Calculated properties

We ran r2SCAN molecular dynamics on one impact of a neutral 5 eV H atom on initially bare Si(100), with buckled dimers (p(2×2)), after adding 10.2 Cl per nm² (incident along the normal, aimed at a point 0.1 Å from the highest Si atom, on a line that passes 1.85 Å from Cl 1.0 Å above the top and 0.10 Å from Si at the top, slab at 0 K, depths below the host's highest atom, negative above it) (remark: one trajectory, not a mean) and found that its projectile depth at 13.1 fs is -1.84 Å, its projectile depth at 15.3 fs is -2.44 Å and its projectile depth at 17.5 fs is -3.03 Å.
When one impact of a neutral 25 eV Kr atom on amorphous SiO2 with 4.1 Si-CH3 per nm² (incident along the normal, aimed at a point 0.1 Å from the highest Si atom, on a line that passes 1.28 Å from H 1.7 Å above the top and 1.40 Å from C 0.8 Å above the top, slab at 0 K, depths below the host's highest atom, negative above it) is calculated with r2SCAN molecular dynamics (remark: one trajectory, not a mean; a learned potential made the glass), the projectile depth at 1.3 fs is -4.53 Å, the projectile depth at 10.3 fs is -3.84 Å, the projectile depth at 19.3 fs is -3.17 Å, the projectile depth at 28.3 fs is -2.51 Å, the projectile depth at 37.3 fs is -1.89 Å and the projectile depth at 47.8 fs is -1.28 Å.
We ran r2SCAN molecular dynamics on one impact of a neutral 50 eV Ar atom on β-Si3N4(0001) with 6.0 NH2 and 6.0 NH per nm², after 6.0 exchanges per nm² of NH2 for Cl (incident along the normal, aimed at a point 0.1 Å from the highest Si atom, on a line that passes 1.00 Å from Cl 1.7 Å above the top and 0.10 Å from Si 0.1 Å below the top, slab at 0 K, depths below the host's highest atom, negative above it) (remark: one trajectory, not a mean) and found that its projectile depth at 32.1 fs is -1.51 Å, its projectile depth at 72.7 fs is -0.63 Å, its projectile depth at 125.9 fs is -1.47 Å, its projectile depth at 191.3 fs is -3.57 Å and its projectile depth at 238.8 fs is -5.21 Å.
When one impact of a neutral 50 eV Ar atom on (2×1)-O phase on Mo(110), with half a monolayer of O in threefold hollow sites (0° incidence, targeted 0.1 Å from the highest atom, which is O, passing 0.10 Å from O 1.1 Å over the top and 1.65 Å from Mo level with the top, 0 K slab, z positive into the surface from the host's highest atom) is calculated with r2SCAN molecular dynamics (remark: one trajectory, not a mean), the projectile depth at 36.9 fs is -1.15 Å, the projectile depth at 70.3 fs is -1.68 Å, the projectile depth at 93.5 fs is -2.29 Å, the projectile depth at 115.3 fs is -2.89 Å and the projectile depth at 138.9 fs is -3.55 Å.
When one impact of a neutral 25 eV Ne atom on fluorinated m-HfO$_2$($\bar{1}$11) (18.3 F/nm²) (incidence ⊥ surface, F 1.14 Å off the incident axis at height 1.0 Å, Hf 1.30 Å off it at depth 0.5 Å, slab T = 0 K, depth from the top host atom (+ below, − above)) is calculated with r2SCAN molecular dynamics (remark: one trajectory, not a mean), the projectile depth at 0.8 fs is -3.50 Å, the projectile depth at 5 fs is -2.85 Å, the projectile depth at 9.3 fs is -2.20 Å, the projectile depth at 13.9 fs is -1.57 Å, the projectile depth at 19.1 fs is -0.98 Å and the projectile depth at 24.7 fs is -0.42 Å.
When one impact of a neutral 25 eV Ar atom on adsorbate-free TiN(100) (at normal incidence, trajectory 0.63 Å from the outermost N and 1.49 Å from Ti lying 0.2 Å below the top, 0 K substrate, depths referenced to the uppermost host atom, positive downward, negative above it) is calculated with r2SCAN molecular dynamics (remark: one trajectory, not a mean), the projectile depth at 1.2 fs is -3.82 Å, the projectile depth at 7.1 fs is -3.17 Å, the projectile depth at 13 fs is -2.52 Å, the projectile depth at 19.1 fs is -1.87 Å, the projectile depth at 26 fs is -1.24 Å and the projectile depth at 32.6 fs is -0.83 Å.
We ran r2SCAN molecular dynamics on one impact of a neutral 8 eV He atom on bare W(100) (incident along the normal, on a line that passes 1.29 Å from W at the top and 1.64 Å from W at the top, slab at 0 K, depths below the host's highest atom, negative above it) (remark: one trajectory, not a mean) and found that its projectile depth at 26.4 fs is -0.21 Å, its projectile depth at 31 fs is -0.39 Å, its projectile depth at 35.5 fs is -0.74 Å, its projectile depth at 39.9 fs is -1.36 Å, its projectile depth at 43.6 fs is -2.00 Å and its projectile depth at 50.6 fs is -3.28 Å.
We ran r2SCAN molecular dynamics on one impact of a neutral 25 eV Cl atom on isolated h-BN monolayer (normally incident, impact parameters 0.71 Å (B, at the top) and 0.73 Å (N, at the top), 0 K, depth zero at the highest host atom, positive inward, negative outward) (remark: one trajectory, not a mean) and found that its projectile depth at 0.8 fs is -3.41 Å, its projectile depth at 6.1 fs is -2.78 Å, its projectile depth at 11.5 fs is -2.15 Å, its projectile depth at 16.9 fs is -1.54 Å, its projectile depth at 22 fs is -1.08 Å and its projectile depth at 25.2 fs is -0.90 Å.
We ran r2SCAN molecular dynamics on one impact of a neutral 50 eV Ar atom on bare Si$_{0.5}$Ge$_{0.5}$(100)-p(2×2) with asymmetric dimers (impact at θ$_i$ = 75°, aimed 1.37 Å off Ge lying 1.4 Å below the top and 1.78 Å off Si lying 0.9 Å below the top, slab held at 0 K, depths counted downward from the highest host atom, negative above it) (remark: one trajectory, not a mean) and found that its projectile depth at 25.9 fs is -2.37 Å, its projectile depth at 30.1 fs is -2.21 Å, its projectile depth at 72 fs is -0.61 Å, its projectile depth at 99.5 fs is 0.20 Å, its projectile depth at 111 fs is 0.25 Å and its projectile depth at 158.6 fs is -0.49 Å.
We ran r2SCAN molecular dynamics on one impact of a neutral 5 eV F atom on adsorbate-free amorphous InGaZnO$_4$ (perpendicular incidence, aimed 0.1 Å off the highest In atom, path 1.69 Å from O (at the top) and 0.10 Å from In (1.2 Å below the top), substrate at 0 K, depths from the host's highest atom, positive downward, negative above) (remark: one trajectory, not a mean; a learned potential made the glass) and found that its projectile depth at 56.4 fs is -1.34 Å and its projectile depth at 74.4 fs is -1.99 Å.